Computed values

| compound | space group | system | theory | Bader charge of the K atom (defect charge +1) [e] |
|---|---|---|---|---|
| zinc-blende CdS | F-43m | K interstitial | r2SCAN | 0.72 |